Calculated properties

| Formula | Symmetry | System | Method | Remark | Result |
|---|---|---|---|---|---|
| low-density amorphous InGaZnO4 (5.53 g/cm³) | - | In atom (neighbours O at 2.10, 2.11, 2.17 and 2.24 Å; nearest metal Ga at 2.99 Å; 1.77 Å from the defect) with the most spin in its sphere at an O vacancy (charge +1; the missing O was bonded to 3 In and 1 Ga; nearest metals In at 1.8 Å, Ga at 2.0 Å, In at 2.5 Å, In at 2.6 Å and Zn at 3.2 Å) | LAK on r2SCAN geometries | not checked against measurements; a learned potential made the glass; the isotropic part lacks core polarization; this form is never the stable one in HSE06 | isotropic part of the ¹¹⁵In hyperfine tensor 1797 MHz; ¹¹⁵In hyperfine interaction along the principal axis of weakest coupling 1719 MHz; ¹¹⁵In hyperfine coupling tensor principal component (intermediate in magnitude) 1721 MHz; A_max(¹¹⁵In) (hyperfine principal value of largest magnitude) 1952 MHz |
| clean Ru(0001) surface after uptake of 7.9 Br atoms/nm² | - | removal of one surface atom as RuBr(g), 0.76 nm² surface cell | RPBE//r2SCAN+rVV10 | not checked against measurements; an upper bound | E_removal (easiest site found, any ligands from the surface) 5.08 eV |
| (101)-oriented α-cristobalite SiO2 with surface concentrations of 2.4 × 10¹⁴ OSi(CH3)3/cm² and 2.4 × 10¹⁴ OH/cm² | - | C atom (in C4F6; bonded to 2 F and C) of reacted hexafluorobutadiene (turned into C5H3F6 (with CH3 from the slab, on Si)), coverage = 0.61/nm2 | r2SCAN+rVV10 | one of several forms of this termination; other products may be lower | min. C-F bond distance 1.31 Å; maximum bond distance r_max(C–F) 1.32 Å; C-C bond distance 1.33 Å; z coordinate relative to the highest non-hydrogen atom of the slab without adsorbate 0.2 Å |
| Si(111), with one F on each top Si atom | - | etch step (*Si)2SiF2 → the surface without it + SiF2(g) (SiF2 leaving; once the site has reacted with 1 F2), 1.15 nm² cell | r2SCAN+rVV10 | this method missed its lab check on desorption; an adsorbed atom starts beneath the surface; other bonds change too | energy change of reaction through to fully separated products 2.76 eV; energy change on desorption of the gaseous product 0.32 eV |
| Cu_W in a-W2N | - | site average | r2SCAN | not checked against measurements; a learned potential made the glass; only 2 sites gave a value; sites were chosen for an easy hop of the host's atom | jump barrier into an adjacent tungsten vacancy 0.37 eV; excess activation energy of vacancy-mediated hopping over W's own (hop barrier difference less vacancy binding) -0.87 eV |
| WCl5 adsorbed on the clean Cu(111) surface | - | not dissociated, surface concentration 1.14E14 cm-2 | r2SCAN+rVV10 | this method missed its lab check | E_ads (negative for stable adsorption) -2.82 eV |
| gas-phase dissociative ionization e⁻ + SnMeI → SnI⁺ + CH3 + 2 e⁻ | - | - | CCSD(T)//ωB97X-D3(BJ) | not checked against measurements | thermodynamic energy threshold E_thr at 0 K 9.27 eV |
| bulk SnF4 | I4/mmm | etch reaction SnF4(s) + Hacac(g) → SnF3(acac)(g) + HF(g) | RPBE//r2SCAN+rVV10 | only r2SCAN+rVV10 has a lab check's verdict | overall reaction energy per atom removed 0.15 eV |
| SiHCH3* → SiCH3* + H* on C49 TiSi2(021) (Si-terminated, a < c < b setting) | - | - | harmonic transition-state theory on rev-vdW-DF2 | this method missed its lab check on barriers | base-10 logarithm of the forward reaction rate constant in s⁻¹ at 200 °C 11.6; base-10 logarithm of the forward reaction rate constant in s⁻¹ at 300 °C 12.0; base-10 logarithm of the forward reaction rate constant in s⁻¹ at 400 °C 12.3; log10 of the reverse rate constant in s⁻¹ at 300 °C, per site at unit coverages 7.7 |
| aqueous conversion of [Y(H2O)8]³⁺ (square antiprismatic, singlet) to [Y(H2O)9]³⁺ (tricapped trigonal prismatic, singlet) | - | balanced with H2O(l) | ωB97M-V/SMD//B3LYP-D4 with no outer waters | not checked against measurements | standard Gibbs free energy change at 25 °C 13.3 kJ mol⁻¹ |
| (0001) face of AlN with three quarters of its outermost aluminum atoms bound to NH2 and the remainder to NH3 | - | surface N atom (bonded to 2 H and Al, and to B of the adsorbate; donating 3 H bonds to N; 0.2 Å above the adsorbate-free surface's top heavy atom) beside intact adsorbed BCl3, coverage = 1.00/nm2 | PBEsol ΔSCF on r2SCAN+rVV10 geometries | its lab check passed, but had no case like this; the slab has an unscreened polarization field; the slab's own field lowers the top's lines by roughly 0.55 eV against the substrate's | N 1s XPS peak position on a binding-energy scale zeroed at the adsorbate-free surface's vacuum level and calibrated with one measured line 402.67 eV; ΔE_B(N 1s) relative to the substrate line 1.83 eV |
| interstitial N2 in a-InGaZnO with In:Ga:Zn = 3:1:1 | - | mean over positions adjacent to cavities, electron chemical potential at the CBM, measured from N2 gas | r2SCAN | a learned potential made the glass; not checked against measurements; without dispersion | defect formation energy, q = 0 0.85 eV |
| ZrO2 (001) surface (polar orthorhombic phase, space group Pca2_1, No. 29) | - | polar axis c, with water at a chemical potential of -1.0 eV from a free molecule's energy at 0 K, lowest termination found, mean of both sides, with H⁺ taken off on the polarization's positive face and H⁺ added on its negative one | r2SCAN+rVV10 | this method missed its lab check | surface energy 1.01 J/m² |
| a-HfO2 slab with 6.7 surface OH per nm² | - | reaction O-H* + SiMe3Cl → O-SiMe3* + HCl (SiMe3Cl = chlorotrimethylsilane), 1.19 nm² supercell | ωB97M-V//r2SCAN+rVV10 | r2SCAN+rVV10 missed its lab check on barriers; a lower path may exist; one patch of a glass that a learned potential made | activation barrier from the adsorbed state 0.98 eV; transition-state energy referenced to the reactants at infinite separation 0.03 eV |
| a single Cu adatom on two layers of pseudomorphic Pd on Mo(110) | - | - | transition-state theory on PBEsol with r2SCAN+rVV10's prefactor | not checked against measurements; the adatom is partly embedded, or the surface buckles under it; probably depends on the cell's size; the added element's arrangement is assumed | surface-diffusion hop rate per path, lowest-barrier direction, 25 °C 2700 s⁻¹; surface-diffusion hop rate per path, lowest-barrier direction, 100 °C 180000 s⁻¹; surface-diffusion hop rate per path, lowest-barrier direction, 250 °C 2.3e+07 s⁻¹; surface-diffusion hop rate per path, lowest-barrier direction, 400 °C 3.3e+08 s⁻¹ |
| gaseous OsO3F2 | - | name: difluorotrioxoosmium | PBE0-D3(BJ)//ωB97X-D3(BJ) | not checked against measurements; the double hybrid and the other functionals disagree | ionization energy without geometry relaxation 13.20 eV; adiabatic ionization potential 12.08 eV; anion vertical electron detachment energy (VEDE) 4.34 eV |
| Nb1 Re1 Si1 | P-62m | geometry optimized at the r²SCAN level | HSE06 + Boltzmann transport with a constant mean free path | not checked against measurements | transverse orbital magnetoresistance Δρ/ρ at Bλ = 100 T nm (averaged over three axes) 1.9 %; transverse orbital magnetoresistance Δρ/ρ at Bλ = 1000 T nm (averaged over three axes) 52 %; ordinary (orbital) longitudinal magnetoresistance averaged over three axes at a field–mean-free-path product of 100 T nm 1.0 %; ordinary (orbital) longitudinal magnetoresistance averaged over three axes at a field–mean-free-path product of 1000 T nm 21 % |
| amorphous indium zinc oxide with an atomic In:Zn ratio of 1:3 | - | O atom (bonded to 4 Zn; 2.98 Å from the defect) at an O vacancy (charge +2; the missing O was bonded to 1 In and 4 Zn; nearest metals Zn at 2.0 Å, Zn at 2.0 Å, In at 2.3 Å, Zn at 2.8 Å and Zn at 2.9 Å) | HSE06 on r2SCAN geometries | such values missed their lab check; a learned potential made the glass | ¹⁷O QCC (C_Q) -2.61 MHz |
| the reaction Co(CH2CHCH2)(CO)* → Co(CO)* + CH2CHCH2* on Co/Si-terminated CoSi(100) | - | - | harmonic transition-state theory on rev-vdW-DF2 | this method missed its lab check on barriers; the saddle has no imaginary mode on a rigid slab | base-10 logarithm of the forward reaction rate constant in s⁻¹ at 200 °C 2.4; base-10 logarithm of the forward reaction rate constant in s⁻¹ at 300 °C 4.4; base-10 logarithm of the forward reaction rate constant in s⁻¹ at 400 °C 5.8; log10 of the reverse rate constant in s⁻¹ at 300 °C, per site at unit coverages 7.3 |
| amorphous In-Ga-Zn-O (In:Ga:Zn = 2:3:1) | - | O vacancy (charge +1; the missing O was bonded to 2 Ga and 1 Zn; nearest metals Ga at 1.8 Å, Ga at 1.8 Å, Zn at 2.7 Å, Ga at 3.5 Å and Zn at 3.5 Å) | HSE06 on r2SCAN geometries | not checked against measurements; a learned potential made the glass; this form is never the stable one in HSE06 | overall ESR hyperfine broadening from In, Ga and H nuclei (standard deviation σ) 42.0 mT; RMS field spread σ_B of the whole In, Ga and H EPR hyperfine pattern about its center of gravity (largest single-nucleus contribution excluded) 26.2 mT; fractional spin participation ratio in a supercell of approximately 170 atoms 0.039 |
| Co_Al substitutional defect at the coincidence-site interface of CoAl(110) and cubic (3C) SiC(111) with Si termination | - | SiC strained 3.1% and -3.3% to fit a 8:11 surface-cell match at 12.4°, antisite density one per 0.90 nm² | r2SCAN | not checked against measurements; an idealized interface, with no sites tried inside the SiC; the host has moments that may be an artifact; the interface was relaxed in a higher electronic state; includes a transfer of charge that parted faces wouldn't have | free-surface segregation energy from a substitutional site in bulk CoAl (negative if bound) (antisite atom on the SiC fracture surface) 1.53 eV |
| ligand redistribution MoO2Cl2(g) + Al(C2H5)3(g) → MoO2(C2H5)Cl(g) + Al(C2H5)2Cl(g) | - | - | ωB97M-V//ωB97X-D3(BJ) | not checked against measurements; DFT didn't confirm the whole path; part of the path wasn't followed, so the barrier may be higher | singlet TS enthalpy at 298 K with respect to the isolated reactants -39.1 kJ mol⁻¹ |
| gas-phase dissociation SnF4(NCMe) → SnF3(NCMe) + F | - | NCMe: acetonitrile | B2GP-PLYP-D3(BJ)//ωB97X-D3(BJ) | not checked against measurements | bond dissociation energy at 0 K 4.77 eV |
| amorphous Al2O3 with 7.2 F/nm² | - | reaction Al(CH3)* + F* + Al(CH3)3(g) → Al(CH3)2* + AlF(CH3)2(g) at a top Al atom (originally bonded to 2 O and 2 F), 1.11 nm² surface cell | RPBE//r2SCAN+rVV10 | not checked against measurements; a state may be metastable; one patch of a glass that a learned potential made; the surface is metastable, as it has a lower form | ΔE of ligand uptake 0.09 eV |